First-principles data

| Crystal | Case | Functional | Remark | E_rem, lowest value among the sites found, any ligands sourced from the surface [eV] |
|---|---|---|---|---|
| silicon (110) surface, fully hydrogen-terminated with one H per top Si atom, after adsorbing 6.4 H per nm² | removal of one surface atom as SiH2(g), 1.25 nm² cell | r²SCAN+rVV10 | not checked against measurements; a rebuilt layer, which a real surface needn't reach; an upper bound | 2.83 |